Calculated properties

Q: What does r²SCAN+rVV10 give for monoclinic (P21/c) ZrO₂ with Y on 3.12% of cation sites and H on 1.56% of anion sites (stress-free, one quasi-random Zr31YO63H cell)?
A: The monoclinic angle is 99.2 degrees and the volume per cation site is 35.22 Å³.

Task: estimate the r²SCAN-D4/SMD//B3LYP-D4 result for the aqueous SiF₃-OSiH₃ + OH⁻ reaction (Si–O cleavage, SiO₂ cluster model) (2 further explicit waters, etchant at 1 mol/L, associative path) (remark: this method missed its lab check).
Answer: Gibbs energy barrier at 25 °C (largest rise from the reactants or any minimum reached first) 59.8 kJ/mol and log10 of the Eyring rate per bond in s⁻¹ (25 °C, 1 mol/L of etchant) 2.3

Task: estimate the HSE result for O on C's site next to Sn on C's site in C [Fd-3m] (charge -1, spin 1/2, about C1 symmetry, nucleus: Sn with 1 O at 1.84 Å and 7 C at 1.92 to 2.56 Å, part of the defect, 2.52 Å from the atom with the most spin) (remark: the isotropic part lacks core polarization).
Answer: principal ¹¹⁹Sn hyperfine value (smallest in size) 177 MHz, principal ¹¹⁹Sn hyperfine value (middle in size) 193 MHz and principal ¹¹⁹Sn hyperfine value (largest in size) 201 MHz

Q: What does rev-vdW-DF2 give for the reaction Zr(CH3O)(MeCp)2(CH3)* → Zr(CH3O)(MeCp)2(CH2)* + H* on Si-terminated ZrSi2(021) (axes c < a < b)?
A: The C-H distance in the transition state (breaking bond) is 1.57 Å, the magnitude of the transition state's imaginary frequency (rigid slab) is 1159 cm-1, the net Bader charge on the adsorbate in the transition state is -0.52 e and the zero-point correction to the forward barrier is -0.16 eV.

Q: What does r²SCAN ΔSCF on r²SCAN+rVV10 geometries give for a V atom (in C6H14O3V; bonded to 3 O, and to 2 O of the surface) of the adsorbed product of the step O-H* + VO(OiPr)3 → O-VO(OiPr)2* + iPrOH on surface-hydroxylated m-HfO₂(1̄11) (2.3 OH_t and 2.3 OH_br per nm²) (coverage 0.76 per nm²) (remark: its lab check passed, but had no case like this; its calibration, in a metal, may not carry over; the product may have lower forms; less sure, as electrons probably drifted into a level that the hole pulls down; less sure for a transition metal in a compound)?
A: The core-level V 2p3/2 binding energy (from the vacuum level of the adsorbate-free surface, calibrated to one measured line) is 522.01 eV.

Q: What does PBE0-D3(BJ) on r²SCAN+rVV10 geometries give for the reaction Si-C + HBr → Si-Br + H-C of one molecule with one Si-C bond in bridged organosilica glass (SiCOH) with 25% CH₂ and 75% O bridges (simulated as Si₃₂C₁₆O₄₈H₃₂) (at one 1.87 Å bond picked for a low product, with the attacked Si bonded to 2 O and 2 C, and the leaving C to 2 H and 2 Si at angles of 103°, 114° and 116° to the bond) (remark: not checked against measurements; the glass is a bond-switching model)?
A: The energy of the molecule beside the bond before it reacts (relative to the free gas and the empty glass) is -0.46 eV.

Task: estimate the LAK on r²SCAN geometries result for an O atom (bonded to 2 In and 2 Ga; 3.20 Å from the defect) at an O vacancy with one H 3.4 Å away (charge -1; as H on metal; the missing O was bonded to 1 In, 1 Ga and 2 Zn; the metals nearest to the vacant site are In at 1.4 Å, In at 2.1 Å, In at 2.1 Å, Zn at 3.0 Å and Ga at 3.4 Å) in non-crystalline In–Ga–Zn oxide with [In]:[Ga]:[Zn] = 4:2:3 (remark: such values missed their lab check; a learned potential made the glass; metals trap two of the electrons, and in HSE06 such forms are almost never as stable as charge +1).
Answer: quadrupole coupling C_Q of ¹⁷O 2.18 MHz

Task: estimate the r²SCAN ΔSCF on r²SCAN+rVV10 geometries result for a surface O atom (bonded to H and Ga, and to Zn of the adsorbate; level with the adsorbate-free surface's top heavy atom) beside the adsorbed product of the step O-H* + ZnEt2 → O-ZnEt* + C2H6 on GaAs(110) with one OH on each surface Ga atom and one H on each surface As atom (coverage 0.74 per nm²) (remark: its lab check passed, but had no case like this; the surface is metastable, as it has a lower form; the product may have lower forms).
Answer: core-level O 1s binding energy (from the vacuum level of the adsorbate-free surface, calibrated to one measured line) 536.29 eV

Task: estimate the r²SCAN on r²SCAN+rVV10 geometries result for one N2 molecule in Y₂Si₂O₇ in non-crystalline form (at one cell's bottleneck, in a ring of 2 Y, 3 Si and 5 O atoms, centred 1.74 Å from the nearest atom of the undisturbed glass, closest contact N to O 2.35 Å) (remark: not checked against measurements; a learned potential made the glass; bonds of the glass change; a lower path may be missing).
Answer: barrier to permeation (highest point of the easiest path through the glass, relative to the free gas) 4.12 eV and barrier to diffusion (highest point of the easiest path through the glass, relative to the lowest site) 3.57 eV

Q: What does r²SCAN give for Ptᵢ diffusion in Pd₂Si [P6̄2m, no. 189] (remark: not checked against measurements)?
A: The energy of the true interstitial above the lowest form, where it takes a host atom's site is 0.09 eV.

Task: estimate the RPBE result for Ir self-diffusion along the Σ11 (113)[1-10] symmetric tilt grain boundary in fcc Ir (remark: the same calculation in r2SCAN missed its lab check).
Answer: migration barrier of the Ir vacancy (along [1-10]) 1.04 eV, migration barrier of the Ir vacancy (along [33-2]) 2.18 eV, migration barrier of the Ir self-interstitial (along [1-10]) 0.79 eV and migration barrier of the Ir self-interstitial (along [33-2]) 1.16 eV

Task: estimate the r²SCAN on HSE06 geometries result for In on Sn's site next to In on Sn's site in rutile SnO2 [P42/mnm] (charge 0, spin 1, about Cs symmetry, nucleus: In with 6 O at 2.07 to 2.30 Å, part of the defect, 2.25 Å from the atom with the most spin).
Answer: quadrupole coupling eQVzz/h of ¹¹⁵In 192 MHz and net spin on the atom (in its Voronoi cell) -0.010 electrons